When tetragonal Sn₄AgPd [P4/mmm] is calculated with r2SCAN, the calculated band gap is 0.0 eV.
When In2AsAl2P5 [I-4m2] is calculated with GFN1-xTB (tight binding), the volume is 23 Å³/atom.
When trigonal Bi₂Ga₂S₅ [P3̄m1] (using the Ga₂Bi₂Se₅ cell parameters) is calculated with LAK (remark: doubtful), the density of states within about 0.2 eV of the Fermi level is 0.136 states/eV per atom.
When hexagonal Ni₅Fe [P6̄2m] is calculated with PBEsol+SOC, the density of states within about 0.2 eV of the Fermi level is 1.056 states/eV per atom, the largest spin moment on one atom is 2.700 μB and the largest orbital moment on one atom, in size is 0.046 μB.
We ran BEEF-vdW on monoclinic Co₃Sc₆AsP₂ [C2] (at a pressure of 5 GPa) and found that its density of states within about 0.4 eV of the Fermi level is 0.699 states/eV per atom.
When C10H5ClO3 [P-1] is calculated with rVV10 (remark: doubtful), the mean electron effective mass is 7.23 m_e.
When Ti6CoPd [I4/mmm] is calculated with PBEsol, the density of states within about 0.2 eV of the Fermi level is 1.180 states/eV per atom, the shear modulus (Hill average) is 59.90 GPa, the Young's modulus (Hill average) is 157.8 GPa, the elastic constant C11 is 218.2 GPa, the elastic constant C12 is 108.6 GPa and the elastic constant C13 is 115.8 GPa.
When monoclinic Ag₃RbS₂ [C2/m] is calculated with WC (remark: doubtful: it includes the strain energy of another functional's geometry), the formation energy is -0.4 eV/atom.